Within rev-vdW-DF2, the band of the O-H stretch of hydrogen-bonded OH bonded to Si (one mode per cell) at the reacting site after the step O-MoOCl3* + H2O → O-MoOCl2(OH)* + HCl (earlier: MoOCl4 binds at O-H and loses Cl as HCl) on α-cristobalite SiO2(101) with 4.9 single silanols per nm² (1.6 nm² cell) (remark: the product may have lower forms) is found to have an average length of the stretching bonds of 0.987 angstrom.
Within DFT-PBEsol, the band of the antisymmetric Si-C stretch of CH3 bonded to Si (mixed with the rock of CH3 bonded to Si; 2 modes per cell) at the reacting site after the step O-H* + SiMe3(NMe2) → O-SiMe3* + HNMe2 on a-InGaZnO₄ (6.9 OH/nm²) (computational cell 1.2 nm² in area) (remark: one small patch, and a learned potential made the glass; the product may have lower forms) is found to have an average length of the stretching bonds of 1.874 angstrom.
Within r2SCAN+rVV10, the band of the symmetric Ru-N stretch of N bonded to two C and two Ru (mixed with the Ru-C stretch of CH2 bonded to N and Ru; one mode per cell) at the reacting site after the step NMe2* → MeN=CH2* + H* (earlier: NMe2 is adsorbed alone) on clean Ru(0001) (computational cell 1.0 nm² in area) (remark: the product may have lower forms) is found to have an average length of the stretching bonds of 2.098 angstrom, a bond-projected interatomic force constant in Cartesian coordinates of 7.0 eV/Å² and a relative weight of the specified vibration in the band of 34 %.
The band of the symmetric N-C stretch of CH3 bonded to N (one mode per cell) at the reacting site after the step SiMe3(NMe2) → SiMe3* + NMe2* on adsorbate-free monoclinic HfO₂(-111) (computational cell 1.3 nm² in area) was studied in DFT-PBEsol (remark: the product may have lower forms), where its average length of the stretching bonds equals 1.471 angstrom.
The band of the Si-N stretch of NH bonded to two Si (mixed with the Si-N stretch of NH2 bonded to Si; one mode per cell) at the reacting site before the step N-H* + Hf(NMe2)4 → N-Hf(NMe2)3* + HNMe2 on Si₃N₄ (amorphous, surface NH₂: 4.3 nm⁻², surface NH: 4.3 nm⁻²) (computational cell 1.2 nm² in area) was studied in rev-vdW-DF2 (remark: one small patch, and a learned potential made the glass), where its average length of the stretching bonds equals 1.720 angstrom.
Within r2SCAN+rVV10, the band of the C-C stretch of CH bonded to two C and Ru (mixed with the bend of CH bonded to two C and Ru; the 3rd highest in wavenumber of 3 such; 2 modes per cell) at the reacting site after the step Si-H* + Ru(EtCp)(dmpd) → Si-Ru(EtCp)* + Hdmpd (dmpd = 2,4-dimethylpentadienyl) on H-saturated Si(100)-2×1 (two H per dimer, one on each Si) (computational cell 1.2 nm² in area) (remark: the product may have lower forms) is found to have an average length of the stretching bonds of 1.438 angstrom, a bond-projected interatomic force constant in Cartesian coordinates of 26.5 eV/Å² and a relative weight of the specified vibration in the band of 47 %.
Within rev-vdW-DF2, the band of the symmetric C-H stretch of CH2 bonded to C and Ir (one mode per cell) at the reacting site after the step ZnEt* → Zn* + Et* (earlier: ZnEt2 dissociates at its bond to Et) on clean Ir(111) (computational cell 1.0 nm² in area) (remark: the product may have lower forms) is found to have an average length of the stretching bonds of 1.103 angstrom.
Within rev-vdW-DF2, the band of the C-O stretch of CO bonded to Ru (the higher in wavenumber of 2 such; one mode per cell) at the reacting site after the step Ru(chd)(CO)3 → Ru(chd)(CO)2* + CO (chd = 1,3-cyclohexadiene) on hydroxyl-covered (0001) face of alpha-Al₂O₃ with 15.3 bridged OH groups/nm² (computational cell 1.4 nm² in area) (remark: the product may have lower forms) is found to have an average length of the stretching bonds of 1.167 angstrom.
The band of the C-C stretch of CH3 bonded to C (2 modes per cell) at the reacting site after the step ZnEt2 → ZnEt* + Et* on clean Mo(110) (computational cell 1.1 nm² in area) was studied in r2SCAN+rVV10 (remark: the product may have lower forms), where its average length of the stretching bonds equals 1.523 angstrom and its bond-projected interatomic force constant in Cartesian coordinates equals 17.5 eV/Å².
The band of the Ge-Cl stretch of Cl bonded to Ge (8 modes per cell) on Cl-saturated Ge(100)-2×1 (two Cl per dimer, one on each Ge) (computational cell 1.3 nm² in area) was studied in r2SCAN+rVV10, where its average length of the stretching bonds equals 2.152 angstrom and its bond-projected interatomic force constant in Cartesian coordinates equals 13.6 eV/Å².
The band of the antisymmetric Hf-N stretch of NH2 bonded to Hf (2 modes per cell) at the reacting site before the step N-H* + N-Hf(NH2)3* → (N)2Hf(NH2)2* + NH3 (earlier: HfCl4 binds at N-H and loses Cl as HCl, then NH3 replaces the grafted group's Cl with NH2, releasing HCl (three times)) on AlN(10-10) slab with a single H adsorbed on every top-layer N and a single NH₂ on every top-layer Al (computational cell 0.9 nm² in area) was studied in r2SCAN+rVV10, where its average length of the stretching bonds equals 2.082 angstrom and its bond-projected interatomic force constant in Cartesian coordinates equals 14.6 eV/Å².
Within r2SCAN+rVV10, the band of the Mo-O stretch of OH bonded to Mo and Zn (mixed with the skeletal bend at Zn bonded to four O; one mode per cell) at the reacting site after the step O-H* + MoO2Cl2 → O-MoO2Cl* + HCl on hydroxylated (0001) face of wurtzite-phase ZnO with bridging OH at an areal density of 5.6 nm⁻² (computational cell 1.1 nm² in area) (remark: the slab has an unscreened polarization field; the product may have lower forms) is found to have an average length of the stretching bonds of 2.041 angstrom, a bond-projected interatomic force constant in Cartesian coordinates of 8.6 eV/Å² and a relative weight of the specified vibration in the band of 58 %.
The band of the antisymmetric Ti-N stretch of N bonded to Mo and five Ti (the lower in wavenumber of 2 such; one mode per cell) at the reacting site after the step MoO2Cl2 → MoO2Cl* + Cl* on bare (100) surface of TiN (computational cell 1.2 nm² in area) was studied in rev-vdW-DF2 (remark: the product may have lower forms), where its average length of the stretching bonds equals 2.147 angstrom.